Task: estimate the r2SCAN ΔSCF result for a nearest-neighbor P_Si–P_Si pair in zircon (ZrSiO4) (charge 0, atom: P with 3 O at 1.56 to 1.59 Å and 1 Si at 2.33 Å, part of the defect) (remark: such values missed their lab check, which had only other elements).
Answer: P 2p core-level binding energy shift relative to substitutional P on the Si site in charge state +1 -2.43 eV, initial-state contribution to the P 2p core-level shift relative to substitutional P on the Si site in charge state +1 -2.08 eV and final-state contribution to the P 2p core-level shift relative to P on the Si site in charge state +1 -0.35 eV

Q: What does r2SCAN ΔSCF give for the Tc_In defect in zinc-blende indium phosphide (space group #216) (charge 0, atom: P with 1 Tc at 2.30 Å and 3 In at 2.60 Å, 2.3 Å from the defect) (remark: such values missed their lab check, which had only other elements; one k-point can split like atoms by about 0.3 eV)?
A: The ΔBE(P 2p) vs. defect-free bulk is 0.14 eV, the initial-state contribution to the P 2p core-level shift relative to the perfect crystal is 0.17 eV and the ΔEB(P 2p) due to final-state effects (vs. the pristine host) is -0.03 eV.

Task: estimate the PBEsol ΔSCF on r2SCAN geometries result for P on Ge's site next to a vacancy of O in alpha-quartz GeO2 (space group P3121) (charge -1, atom: P with 4 O at 1.48 to 1.59 Å, part of the defect) (remark: such values missed their lab check, which had only other elements).
Answer: P 2p core-level binding energy shift relative to substitutional P on the Ge site in charge state +1 -2.11 eV

Q: What does HSE06 ΔSCF on r2SCAN geometries give for a nearest-neighbor P_S–V_Mo pair in molybdenite (molybdenum disulfide) (space group #194) (2H polytype, at the measured lattice, charge -3, atom: P with 3 S at 2.08 to 2.60 Å and 2 Mo at 2.47 Å, part of the defect) (remark: such values missed their lab check, which had only other elements; an unsure alignment)?
A: The P 2p core-level binding energy shift relative to substitutional P on the S site in charge state -1 is 0.61 eV.

Q: What does PBEsol ΔSCF on r2SCAN geometries give for interstitial Ga in zinc-blende GaP (space group F-43m) (charge +3, atom: P with 5 Ga at 2.38 to 2.53 Å, 2.4 Å from the defect) (remark: such values missed their lab check, which had only other elements; one k-point can split like atoms by about 0.3 eV; less sure, as charge may have moved towards the hole)?
A: The ΔBE(P 2p) vs. defect-free bulk is 1.12 eV.